DFT (r2SCAN) run on ordered HfV2As0.5P0.5 in C2/m, 2 + 2 superlattice finished: mean distance from P to its 9 nearest neighbours = 2.499 Å, mean distance from As to its 9 nearest neighbours = 2.551 Å